CuAlF4 [Cmmm] by DFT (PBEsol) -> mean atomic volume 12.1 A^3/atom
Ga6P3As2Sb [Cm] by GFN1-xTB (tight binding) -> bulk modulus 62 GPa